{"formula": "Ho3Li4ScTe8", "sg": "R-3m, no. 166", "xc": "r2SCAN+rVV10", "shear modulus [GPa]": 24, "Young's modulus [GPa]": 59}
{"formula": "KO4Ti2", "sg": "Pmmn, no. 59", "xc": "r²SCAN", "shear modulus [GPa]": 40, "Young's modulus [GPa]": 104}
{"formula": "AsCuSr3Te2", "sg": "P6_3/mmc, no. 194", "xc": "r2SCAN+rVV10", "shear modulus [GPa]": 30, "Young's modulus [GPa]": 75}
{"formula": "Ta2Th", "sg": "P6_3/mmc, no. 194", "xc": "r²SCAN", "shear modulus [GPa]": 52, "Young's modulus [GPa]": 137}
{"formula": "Ga26MgN27", "sg": "F-43m, no. 216", "xc": "r²SCAN", "shear modulus [GPa]": 99, "Young's modulus [GPa]": 253}
{"formula": "Ag14Eu2Pd3", "sg": "R-3m, no. 166", "xc": "r²SCAN", "shear modulus [GPa]": 30, "Young's modulus [GPa]": 80}
{"formula": "orthorhombic PdSn", "xc": "r²SCAN", "shear modulus [GPa]": 40}
{"formula": "Al2As4CdSn", "sg": "I-4, no. 82", "xc": "r2SCAN+rVV10", "shear modulus [GPa]": 34, "Young's modulus [GPa]": 88}
{"formula": "CrGaO4", "sg": "Cmcm, no. 63", "xc": "r2SCAN+U", "shear modulus [GPa]": 55, "Young's modulus [GPa]": 142}
{"formula": "BeCN2", "sg": "Cmc2_1, no. 36", "xc": "r2SCAN+rVV10", "shear modulus [GPa]": 95, "Young's modulus [GPa]": 246}
{"formula": "BaAg2O4", "sg": "I41/a", "xc": "r²SCAN", "shear modulus [GPa]": 31, "Young's modulus [GPa]": 83}
{"formula": "Ga2Hf5Os6", "sg": "I4/mmm, no. 139", "xc": "PBEsol", "shear modulus [GPa]": 128, "Young's modulus [GPa]": 326}
{"formula": "CdZnSiO4", "sg": "Pnma", "xc": "r²SCAN", "shear modulus [GPa]": 46, "Young's modulus [GPa]": 123}
{"formula": "Mg2NiO3", "sg": "P6_3/mmc, no. 194", "xc": "r2SCAN+U", "shear modulus [GPa]": 114, "Young's modulus [GPa]": 282}
{"formula": "CsHf2N6Zr3", "sg": "P-3m1, no. 164", "xc": "r²SCAN", "shear modulus [GPa]": 100, "Young's modulus [GPa]": 252}
{"formula": "Mg5Te8Tl2", "sg": "I-4m2, no. 119", "xc": "r2SCAN+rVV10", "shear modulus [GPa]": 13, "Young's modulus [GPa]": 33}